Simulation summary

crystal  case  functional  remark  result
bare Mo(110)  H2 adsorbed on a full inhibitor layer of trimethoxy(phenyl)silane (bound by SiPh(OMe)3 → SiC9H13O3* + ½ H2; 1.3 per nm²), 1.54 nm² cell  transition-state theory on r2SCAN+rVV10  this method missed its lab check on layers' densities and losses  Arrhenius activation energy of molecular desorption (250 °C) 0.32 eV; log10 of the prefactor of molecular desorption in s⁻¹ (250 °C) 14.6; log10 of the rate constant of molecular desorption in s⁻¹ (150 °C) 10.8; log10 of the rate constant of molecular desorption in s⁻¹ (250 °C) 11.5; log10 of the rate constant of molecular desorption in s⁻¹ (350 °C) 12.0; log10 of the rate constant of molecular desorption in s⁻¹ (450 °C) 12.3
clean Ru(0001) surface  reaction C8H20NSi* → CH2* + C7H18NSi* at a full inhibitor layer of (tert-butyl)(dimethylamino)dimethylsilane (bound by SiMe2(tBu)(NMe2) → SiC8H20N* + ½ H2; 1.9 per nm²), 1.57 nm² supercell  transition-state theory on optB88-vdW//r2SCAN+rVV10  r2SCAN+rVV10 missed its lab check on layers' densities and losses; faster ways of decomposing weren't searched; other bonds change too; the product can fall back, so it assumes a further step that takes 1 s; the products may lie far above their lowest places; with estimated vibrations  log10 of the net rate per site in s⁻¹, ignoring competing reactions (150 °C) -4.1; log10 of the net rate per site in s⁻¹, ignoring competing reactions (250 °C) -3.4; log10 of the net rate per site in s⁻¹, ignoring competing reactions (350 °C) -2.9; log10 of the net rate per site in s⁻¹, ignoring competing reactions (450 °C) -2.6